DFT results

orthorhombic Ag2 Ge3 Hg1 Yb3 (space group Amm2)
functional: MACE-MPA-0 (machine-learned potential)
transverse speed of sound in a polycrystal: 1.619 km/s
elastic Debye temperature: 192.5 K

cubic Ag3 Pt1 (space group Pm-3m)
functional: rSCAN
density of states within about 0.4 eV of the Fermi level: 0.297 states/eV per atom

L21 TiCo$_{2}$Sn, (110) face, 4.2 Å film
functional: PBEsol
magnetic moment: 0.00 μB per atom

TlIn4I5 (space group C2/m), Cd substituting for In (site 2 of 2), 1 in 12
functional: HSE06
computed gap between filled and empty levels: 0.777 eV
net spin moment of the cell: 1 μB
largest spin moment on one atom: 0.321 μB

trigonal Al3 Pt2 (space group P-3m1), (11-20) face, 8.4 Å film
functional: r²SCAN
work function: 4.87 eV

B1 KCl, O replacing Cl, 12.5% O
functional: HSE06
remark: doubtful: the run may have ended in a false, metastable or unconverged electronic or spin state
computed widest gap near the Fermi level: 2.540 eV
computed gap between filled and empty levels: 2.454 eV
measured: undoped KCl (rocksalt, Fm-3m): band gap 8.4 eV

ScAgSnS3 (space group Cmcm)
functional: r²SCAN
hole mass (harmonic mean over directions): 0.731 m_e

tetragonal Ga1 Ir2 Ni4 Si1 (space group P-4m2), Ge replacing Si, 1 in 4
functional: PBEsol
density of states within about 0.4 eV of the Fermi level: 1.035 states/eV per atom
spin polarisation near the Fermi level: -19.57 %
net spin moment of the cell: 5.964 μB
largest spin moment on one atom: 0.470 μB

trigonal ordered ZnSe$_{0.5}$Te$_{0.5}$ (space group P3m1), neutral interstitial Te, 36-atom cell
functional: HSE06
largest shift of a host atom: 1.504 Å

La2LuScO6 (space group P3m1), (11-20) surface, 3.7 Å film
functional: r²SCAN+rVV10
electron affinity: 1.02 eV

ZrSn3Te4S4 (space group P2/m)
functional: rev-vdW-DF2
density: 5.380 g/cm³
mean distance to the nearest neighbour: 2.722 Å
lattice constant a: 8.955 Å
lattice constant b: 3.793 Å
lattice constant c: 9.891 Å
β of the conventional cell: 94.00 °

rhombohedral Cl6 Cu2 Sn1 (space group R3), Cd replacing Cu (site 2 of 2), 1 in 8
functional: DD-r²SCANH
computed widest gap near the Fermi level: 1.814 eV
net spin moment of the cell: 1 μB
largest spin moment on one atom: 0.302 μB

Hf2RhAu3 (space group P4mm), (110) surface, 4.9 Å film
functional: r²SCAN
surface energy: 1.44 J/m²

YInSe3 (space group P3m1), sheet, 1 layer
functional: rVV10
cleavage energy: 0.45 J/m²

Hf2AuSi2 (space group P4/mbm)
functional: r²SCAN
volume: 16.8 Å³ per atom

SrCaSi4 (space group I-4m2), (100) surface, 8.6 Å film
functional: HSE06
work function: 3.22 eV